{"formula": "H loss from SiH4* to form SiH3* and H* on the Si-terminated (111) facet of C54-type TiSi2 already bearing 8.8 Br adatoms per nm²", "case": "periodic surface cell of 1.36 square nanometres", "xc": "optB88-vdW//rev-vdW-DF2", "remark": "the same calculation in rev-vdW-DF2 missed its lab check on clean surfaces' barriers; the surface itself rearranges; the layer rearranges into a lower form than its reference; the layer has a lower arrangement that the search missed; the barrier may be too high, as the path starts above the reactants' lowest state; counts from the reactant's rearranged layer; the top may be too high, as its layer is in a higher form than the reactant's; the search may have missed a lower arrangement of the layer; may include a further rebuilding of the surface; the layer is metastable", "E_TS − E_IS, with the adsorbed reactant as initial state [eV]": 1.47}
{"formula": "3C-silicon carbide", "sg": "No. 216", "case": "nickel dopant on a silicon site, total spin moment of 0 μB in the +2 charge state and 1 μB in the +1 charge state", "xc": "HSE06 hybrid DFT", "remark": "such barriers missed their lab check, and real ones can be far lower", "classical barrier for hole capture at charge state +1 (configuration-coordinate diagram) [eV]": 0.03, "ΔE_b for h⁺ capture (Marcus), initial charge state +1 [eV]": 0.03}
{"formula": "a-SiO2 (4.1 OH/nm²)", "case": "reaction [C2H3O2]* + HfCp2Cl2 → Cl* + [C2H3O2]Hf(C5H5)2Cl (HfCp2Cl2 = dichlorobis(cyclopentadienyl)hafnium) at a full inhibitor layer of acetic acid (bound by AcOH + OH* → C2H3O2* + H2O; 3.4 per nm²), 1.45 nm² periodic slab model", "xc": "r2SCAN+rVV10", "remark": "not checked against measurements; a spectator ligand has slipped on or left its metal; one patch of a glass that a learned potential made; the slab has a lower form", "energy change of reaction from isolated reactants to adsorbed products [eV]": 0.20}
{"formula": "layered hexagonal (held flat) GaN with Mg on 33.3% of the cation sites and Nb on 16.7% of the cation sites", "case": "stress-free, one quasi-random Ga24Mg16Nb8N48 cell", "xc": "r2SCAN+rVV10", "remark": "not checked against measurements", "lattice constant a [Å]": 3.465, "unit-cell dimension along the c axis [Å]": 4.443}
{"formula": "the gas-phase reaction NH2Br → NHBr + H", "xc": "ωB97M-V//PBE0-D3(BJ)", "remark": "not checked against measurements", "BDE_298 [kJ/mol]": 392.4, "ΔG_r at 298 K and 1 bar [kJ/mol]": 358, "ΔG_r at 500 K and 1 bar [kJ/mol]": 334, "ΔG_r at 700 K and 1 bar [kJ/mol]": 309}
{"formula": "bare Ru(0001)", "case": "Cl atom (bonded to Ti, and to Ru of the surface; one of 2 alike) of intact adsorbed TiCl4, coverage 0.99 per nm²", "xc": "r2SCAN ΔSCF on r2SCAN+rVV10 geometries", "remark": "not checked against measurements", "Cl 2p3/2 binding energy shift relative to Cl bonded to Ti in gas-phase TiCl4 (work function of the adsorbate-free surface added) [eV]": -2.49, "Cl 2p3/2 CLS in the initial-state approximation, relative to Cl bonded to Ti in gas-phase TiCl4, after addition of the adsorbate-free slab's work function [eV]": -0.10, "core-hole screening part of the Cl 2p3/2 CLS relative to Cl bonded to Ti in an isolated TiCl4 molecule, with the pre-adsorption surface work function added to the binding energy [eV]": -2.39}
{"formula": "encounter complex for gas-phase conversion of SiH2I2 and AlH3 into SiH3I and AlH2I by ligand exchange", "case": "calculated as a singlet", "xc": "ωB97X-D3(BJ)", "Al-I bond distance (bond that forms during the reaction) [Å]": 2.81, "Al-I Mayer bond order (bond formed by the reaction)": 0.37}
{"formula": "*CH3CHOH → *CH2CHOH + *H over Rh(111)", "xc": "rev-vdW-DF2", "remark": "not checked against measurements", "reaction energy with each species adsorbed separately [eV]": -0.20}
{"formula": "amorphous In-Ga-Zn-O (In:Ga:Zn = 1:4:1)", "case": "metal with a share of the trapped electrons at interstitial H (charge -1; with two electrons trapped on metals)", "xc": "r2SCAN ΔSCF", "remark": "not checked against measurements; a learned potential made the glass; without the cell's charged background, about 0.2 eV higher per unit of positive charge; some sites may ionize in a larger cell; most sites include a lasting rearrangement of the glass; most sites are probably less stable than at charge +1", "average In 3d chemical shift at 9 indium sites from the mean indium binding energy in the defect-free film [eV]": -0.49, "minimum In 3d core-level shift (CLS) across 9 In sites, referenced to the mean In binding energy in the defect-free film [eV]": -0.88, "E_b(In 3d, highest of 9 In sites) − E_b(In 3d, defect-free film mean) [eV]": -0.06}
{"formula": "reaction H2* + Cl* → HCl* + H* on Si-terminated Mo3Si(110)", "xc": "harmonic transition-state theory on RPBE//rev-vdW-DF2", "common logarithm of the rate constant of the forward reaction in s⁻¹ per site, at 200 °C and unit coverages": 3.2, "common logarithm of the rate constant of the forward reaction in s⁻¹ per site, at 300 °C and unit coverages": 5.1, "common logarithm of the rate constant of the forward reaction in s⁻¹ per site, at 400 °C and unit coverages": 6.5, "300 °C reverse rate constant per site at unit coverages, log10(k/s⁻¹)": 13.1}
{"formula": "(111) surface of silicon with one H atop every top-layer Si atom", "case": "etch step (*Si)SiH2Cl + H2O(g) → *SiH + SiH2Cl(OH)(g) (H2O breaking the last Si-Si back bond), in-plane supercell area: 1.15 nm2", "xc": "transition-state theory on HSE06-D3(BJ)//r2SCAN+rVV10", "remark": "r2SCAN+rVV10 missed its lab check on barriers", "log10 r (r in s⁻¹ per free site) from the gas phase at 1 Torr, 25 °C": -17.7, "log10 r (r in s⁻¹ per free site) from the gas phase at 1 Torr, 250 °C": -9.1, "log10 r (r in s⁻¹ per free site) from the gas phase at 1 Torr, 600 °C": -4.4, "log10 of the rate constant (s⁻¹) from the adsorbed state at 25 °C": -11.2, "log10 of the rate constant (s⁻¹) from the adsorbed state at 250 °C": -1.7}
{"formula": "cubic AuAl2 (purple plague)", "sg": "No. 225", "case": "interstitial chlorine", "xc": "r2SCAN meta-GGA", "remark": "a host atom left its site as it relaxed", "point-defect relaxation volume from a 192-site supercell calculation [Å^3]": 27.6, "distance from the point-defect atom to the closest aluminum atom [Å]": 2.27, "Bader charge on the Cl point-defect atom [e]": -0.95}